Calculated properties

With PBEsol, we obtain for SiO2 (P6222) (+1.5% biaxial strain in the (10-10) plane) an E_strain of 3.915 meV/atom and an average in-plane stress (tensile positive) of 3.090 GPa.
Calculations on ordered Sn₀.₇₅Ge₀.₂₅O₂ (Immm) ((100) biaxial strain, ε∥ = +1.5%, ε⊥ = 0) with rigid-ion Morse (force field) yield an E_strain of 7.745 meV/atom and an average in-plane stress (tensile positive) of 7.034 GPa.
Calculations on Sn3S5Se (Cm) (+1.5% shear strain between [100] and [010]) with PBE+D3(BJ) yield an E_strain of 0.315 meV/atom and a shear stress τ of 0.299 GPa.
With rSCAN, we obtain for 2H-carborundum (P6₃mc) (ε_biax = -1.5% in the (0001) plane) an E_strain of 9.613 meV/atom and an average in-plane stress (tensile positive) of -10.13 GPa.
With SevenNet-l3i5 (machine-learned potential), we obtain for MgTiGeO₅ (Amm2) (ε_biax = -1.2% in the (010) plane) an E_strain of 2.316 meV/atom and an average in-plane stress (tensile positive) of -2.763 GPa.
Calculations on Pb₃SSe₂ (C2/m) ((001) biaxial strain, ε∥ = +3.6%, ε⊥ = 0) with r²SCAN yield an E_strain of 25.28 meV/atom and an average in-plane stress (tensile positive) of 3.667 GPa.
Calculations on Pb3Si5 (Pmm2) (-2% biaxial strain in the (001) plane) with r²SCAN (remark: doubtful) yield an E_strain of 5.528 meV/atom.
With PET-MAD-S 1.6 (machine-learned potential), we obtain for Sc2GaN3 (P-3m1) (-1.2% biaxial strain in the (0001) plane) an E_strain of 5.128 meV/atom and an average in-plane stress (tensile positive) of -6.565 GPa.